DFT results

HISS run on complex of one oxygen vacancy and 2 fluorine atoms near the interface of orthorhombic-phase HfO2(100) on amorphous SiO2, in orthorhombic HfO2, 0.3 Å from interface 1 (remark: one site in one model; shallow levels aren't counted) finished: stable charge q for E_F at the VBM of orthorhombic HfO2 = 2 e, lowest-formation-energy charge state at the CBM of orthorhombic HfO2 = 0.00 e